optB86b-vdW on r²SCAN geometries gives vacancy-mediated migration of Cd in HfN [Fm-3m, #225] (Hf-site substitutional–vacancy pair, vacancy also on the Hf site) (remark: the same calculation in r2SCAN missed its lab check) a Q at fixed vacancy concentration of 4.25 eV.
PBEsol on r²SCAN geometries predicts that vacancy-mediated migration of Sc in RuTi [Pm-3m, #221] (Sc substituting for Ru together with an Ru vacancy as the initial state, whose lowest-energy solute-vacancy complex places Sc on an Ti site) (remark: the same calculation in r2SCAN missed its lab check; a structure wasn't relaxed in its final electronic state; may not be converged with the cell's size; an upper bound) has a Q at fixed vacancy concentration of 3.86 eV.